Simulation summary

According to r2SCAN+rVV10, CrMoO6 (space group P4/mmm, no. 123) (at a pressure of 5 GPa) has a DOS within ~0.2 eV of EF of 0.438 states/eV per atom.

At the DFT-r2SCAN level, La4InGaN2 (space group P-6m2, no. 187) (in the Sc4InGaN2 lattice) shows a DOS within ~0.2 eV of EF of 0.731 states/eV per atom.

According to DFT-PBEsol, rock-salt scandium monoselenide (-1.5% biaxial strain parallel to (111)) has a DOS within ~0.2 eV of EF of 0.578 states/eV per atom, a ⟨vF⟩ of 6.690 10⁵ m/s, an E(ε) − E(0) of 3.131 meV atom⁻¹ and a mean in-plane normal stress in the tension-positive convention of -1.609 GPa.

At the PBEsol+SOC level, Co2Ag3Al3 (space group P4/mmm) (at 10 GPa) shows a DOS within ~0.2 eV of EF of 0.457 states/eV per atom, a highest spin moment of any atom of 0.406 μB and a magnitude of the largest atomic orbital magnetic moment of 0.020 μB.